First-principles data

## tetragonal LaRhSbO [#129]
PBEsol results
ω_log: 12.4 meV
twice the first moment of the Eliashberg function α²F(ω): 110 meV²

## cubic Ca-Pt compound Ca2Pt [#225]
PBEsol results
ω_log: 10.5 meV
twice the first moment of the Eliashberg function α²F(ω): 17 meV²

## cubic Li-Hg-Pb compound Li2HgPb [#225]
PBEsol results
ω_log: 6.6 meV
London penetration depth λ_L in the clean limit: 33 nm
clean-limit coherence length: 336 nm
superconducting gap anisotropy on the Fermi surface: 31 %
twice the first moment of the Eliashberg function α²F(ω): 154 meV²

## cubic lanthanum lead hydride (La3PbH) [#221]
PBEsol results
ω_log: 8.4 meV
London penetration depth λ_L in the clean limit: 83 nm
clean-limit coherence length: 12 nm
superconducting gap anisotropy on the Fermi surface: 57 %
twice the first moment of the Eliashberg function α²F(ω): 1137 meV²

## Ti2B2N [R-3m]
PBEsol results
ω_log: 39.5 meV
London penetration depth λ_L in the clean limit: 43 nm
clean-limit coherence length: 72 nm
superconducting gap anisotropy on the Fermi surface: 50 %
twice the first moment of the Eliashberg function α²F(ω): 1400 meV²

## orthorhombic ScGeH [#63]
r2SCAN results
ω_log: 25.2 meV
clean-limit London penetration depth (r2SCAN): 65 nm
clean-limit coherence length (r2SCAN): 1104 nm
λ_ep⟨(ħω)²⟩ with the r²SCAN functional: 939 meV²

## cubic Re-Tc compound Re3Tc [#221]
PBEsol results
ω_log: 16.1 meV
London penetration depth λ_L in the clean limit: 29 nm
clean-limit coherence length: 48 nm
superconducting gap anisotropy on the Fermi surface: 55 %
twice the first moment of the Eliashberg function α²F(ω): 284 meV²

## hexagonal Pd-Bi compound PdBi [#194]
PBEsol results
ω_log: 8.1 meV
London penetration depth λ_L in the clean limit: 34 nm
clean-limit coherence length: 1990 nm
twice the first moment of the Eliashberg function α²F(ω): 48 meV²

## ReAl4 [Im-3m]
PBEsol results
ω_log: 16.7 meV
London penetration depth λ_L in the clean limit: 70 nm
clean-limit coherence length: 51 nm
superconducting gap anisotropy on the Fermi surface: 23 %
twice the first moment of the Eliashberg function α²F(ω): 330 meV²

## AuCu3-type YSn3 [Pm-3m]
PBEsol results
ω_log: 8.2 meV
London penetration depth λ_L in the clean limit: 37 nm
clean-limit coherence length: 118 nm
superconducting gap anisotropy on the Fermi surface: 17 %
twice the first moment of the Eliashberg function α²F(ω): 98 meV²

## TaNb2 [I4/mmm]
PBEsol results
ω_log: 13.3 meV
London penetration depth λ_L in the clean limit: 34 nm
clean-limit coherence length: 31 nm
superconducting gap anisotropy on the Fermi surface: 22 %
twice the first moment of the Eliashberg function α²F(ω): 289 meV²

## Sc3Zr2S4 [P-3m1]
PBEsol results
ω_log: 18.8 meV
London penetration depth λ_L in the clean limit: 58 nm
clean-limit coherence length: 143 nm
superconducting gap anisotropy on the Fermi surface: 69 %
twice the first moment of the Eliashberg function α²F(ω): 298 meV²

## NaCl-type YBi
PBEsol results
ω_log: 12.2 meV
twice the first moment of the Eliashberg function α²F(ω): 26 meV²

## tetragonal Li-Cu-Be compound LiCu3Be2 [#123]
PBEsol results
ω_log: 23.9 meV
twice the first moment of the Eliashberg function α²F(ω): 340 meV²

## NaAgIn4Pb [P4/mmm]
PBEsol results
ω_log: 5.0 meV
London penetration depth λ_L in the clean limit: 44 nm
clean-limit coherence length: 188 nm
superconducting gap anisotropy on the Fermi surface: 22 %
twice the first moment of the Eliashberg function α²F(ω): 51 meV²

## SbSeS [R3m]
PBEsol results
ω_log: 11.0 meV
London penetration depth λ_L in the clean limit: 68 nm
clean-limit coherence length: 44 nm
superconducting gap anisotropy on the Fermi surface: 59 %
twice the first moment of the Eliashberg function α²F(ω): 204 meV²

## rhombohedral lanthanum thorium antimonide (LaThSb2) [#166]
PBEsol results
ω_log: 11.6 meV
twice the first moment of the Eliashberg function α²F(ω): 39 meV²

## cubic La-Lu compound La7Lu [#225]
PBEsol results
ω_log: 7.4 meV
London penetration depth λ_L in the clean limit: 91 nm
clean-limit coherence length: 21 nm
superconducting gap anisotropy on the Fermi surface: 18 %
twice the first moment of the Eliashberg function α²F(ω): 81 meV²

## rhombohedral Mo2NH [#166]
PBEsol results
ω_log: 32.0 meV
London penetration depth λ_L in the clean limit: 46 nm
clean-limit coherence length: 40 nm
superconducting gap anisotropy on the Fermi surface: 40 %
twice the first moment of the Eliashberg function α²F(ω): 1361 meV²

## orthorhombic Ra-Ba-Pb compound RaBaPb2 [#38]
PBEsol results
ω_log: 6.2 meV
twice the first moment of the Eliashberg function α²F(ω): 13 meV²

## hexagonal La-Pd-Ga compound LaPd2Ga3 [#191]
PBEsol results
ω_log: 11.8 meV
London penetration depth λ_L in the clean limit: 44 nm
clean-limit coherence length: 548 nm
superconducting gap anisotropy on the Fermi surface: 103 %
twice the first moment of the Eliashberg function α²F(ω): 92 meV²

## Ti6PdSb [Pm-3]
PBEsol results
ω_log: 20.6 meV
London penetration depth λ_L in the clean limit: 106 nm
clean-limit coherence length: 91 nm
superconducting gap anisotropy on the Fermi surface: 46 %
twice the first moment of the Eliashberg function α²F(ω): 271 meV²

## trigonal calcium lanthanum beryllium silicide (CaLaBe2Si2) [#164]
PBEsol results
ω_log: 22.2 meV
London penetration depth λ_L in the clean limit: 81 nm
clean-limit coherence length: 1847 nm
twice the first moment of the Eliashberg function α²F(ω): 343 meV²

## trigonal copper zirconium sulfide (Cu2ZrS4) [#164]
PBEsol results
ω_log: 14.6 meV
London penetration depth λ_L in the clean limit: 75 nm
clean-limit coherence length: 1475 nm
superconducting gap anisotropy on the Fermi surface: 203 %
twice the first moment of the Eliashberg function α²F(ω): 185 meV²